According to DFT-PBEsol, Y₂Ru₃Fe₃Si₄ in P2/m, no. 10 has an average DOS within approximately ±0.4 eV of the Fermi level of 0.807 states/eV per atom, a spin polarization near EF of -35.57 % and a largest single-site spin moment (m_max) of 1.416 Bohr magnetons.
According to DFT (r2SCAN), Co₂RhNiP₂ in P6̄2m, no. 189 (pressurized to 5 GPa) has a largest single-site spin moment (m_max) of 0.796 Bohr magnetons.
According to MACE-MPA-0 (machine-learned potential), ordered Ga₀.₇₅In₀.₂₅Bi in Cm, no. 8 has an isotropic shear modulus μ (Hill approximation) of 14.28 GPa and an E_Hill of 38.08 GPa.
At the DFT (r2SCAN) level, GaAl₄PAs₄ in R3m, no. 160 (-1% biaxial strain parallel to (0001)) shows an energy relative to the unstrained structure of 2.503 meV atom⁻¹ and a mean in-plane stress σ∥ (positive = tensile) of -1.840 GPa.
According to DFT (r2SCAN), In3GaH12 in R-3m has a density ρ of 2.839 g/cm^3, an average distance from each atom to its closest neighbor of 1.839 Å, an a of 7.191 Å, a lattice parameter c of 16.70 Å and a ⟨dNN⟩ (In site, 6-fold coordination) of 1.921 Å.
According to DFT (LDA), Ba₂TiSnO₆ in Fm3̄m, no. 225 (pressurized to 6 GPa) has an average volume per atom of 12.5 Å³ per atom.
According to vdW-DF-cx, Sr₂ZrSnO₆ in I4/m, no. 87 (+2.25% biaxial strain parallel to (001)) (remark: doubtful) has a direction-averaged hole mass mh (harmonic mean) of 2.101 m_0.
At the DFT-PBE level, Pd₄PbSi in Pmmn, no. 59 shows an average volume per atom of 16.8 Å³ per atom.
At the DFT-PBE level, Ti₂W₂IrCu₃ in I4mm, no. 107 shows a density ρ of 12.03 g/cm^3, an average distance from each atom to its closest neighbor of 2.613 Å, an a of 4.504 Å, a lattice parameter c of 11.52 Å and a ⟨dNN⟩ (Ir site, 14-fold coordination) of 2.839 Å.
According to DFT-PBE, BaAg₂ZrTe₄ in Cmm2, no. 35 (uniaxially strained by +3% along [100], zero transverse strain) has an average distance from each atom to its closest neighbor of 2.855 Å, a d_min(Zr–first shell) of 2.733 Å and a maximum first-shell bond length around zirconium of 2.784 Å.
At the DFT-PBEsol level, GaBP₂ in P3m1, no. 156 shows an average volume per atom of 15.6 Å³ per atom.
At the TPSS level, SnAs₂Se₄ in I4̄m2, no. 119 shows a calculated bandgap energy of 0.00 eV.